Simulation summary

## Ga7As2P2Sb3 in P1
GGA-PBEsol results
remark: doubtful: it includes the strain energy of another functional's geometry
ΔE$_{mix}$ vs. R3 Ga$_{7}$As$_{4}$Sb$_{3}$ and R3 Ga$_{7}$P$_{4}$Sb$_{3}$: 0.795 meV atom⁻¹